First-principles data

PBEsol on rescaled r2SCAN geometries run on RuAl intermetallic (space group Pm-3m), freestanding (110) thin film (t = 0.42 nm), 2-atomic-layer-thick film finished: density of states at the Fermi level = 0.923 states/(eV atom)
DFT (PBEsol) run on amorphous Rh80Al20 (a-Rh80Al20), melt-quench model (remark: one sample is partly crystalline; a learned potential made the glass) finished: density of states at the Fermi level = 1.2 states/(eV atom)
LDA on PBEsol geometries run on Ni2Si (nickel silicide) (space group Pnma), atomic site-swapping disorder, LRO parameter 0.74, ordered = 1, random = 0 (remark: a cell changed shape, which a film might not allow) finished: density of states at the Fermi level = 0.55 states/(eV atom), energy above the perfect crystal = 0.156 eV/atom
DFT (PBEsol) run on Pd2Si (palladium silicide) (space group P-62m), Si lattice sites left vacant at random, concentration 37% on the silicon sublattice, 12.2 per 100 sites overall (remark: the lattice partly rebuilt itself on relaxing; a cell changed shape, which a film might not allow) finished: density of states at the Fermi level = 0.42 states/(eV atom)
r2SCAN meta-GGA run on CoSi2 (space group Fm-3m), free-standing 0.61 nm thick (111) film, 6 atomic layers, both faces Si-terminated and cut 0.77 Å above the next Co layer finished: density of states at the Fermi level = 0.522 states/(eV atom)
r2SCAN meta-GGA run on MoSi2 (molybdenum silicide) (space group I4/mmm), free-standing wire, 1.28 nm across and running along [001],, wire stoichiometry Mo25Si50, 75 atoms in the 1D unit cell (remark: magnetic here, unlike the bulk, perhaps spuriously; functionals differ widely on its moments; its moments gain little, and may vanish with more k-points) finished: density of states at the Fermi level = 0.149 states/(eV atom)
r2SCAN meta-GGA run on NiAl (space group Pm-3m), free-standing 0.56 nm diameter [100] nanowire, 6 atoms per repeat, as Al3Ni3 (remark: magnetic here, unlike the bulk, perhaps spuriously; functionals differ widely on its moments; its moments gain little, and may vanish with more k-points) finished: density of states at the Fermi level = 0.551 states/(eV atom)
r2SCAN meta-GGA run on Ta (space group Im-3m), free-standing 1.24 nm diameter [111] nanowire, 19 atoms per repeat (remark: magnetic here, unlike the bulk, perhaps spuriously; functionals differ widely on its moments) finished: density of states at the Fermi level = 1.15 states/(eV atom)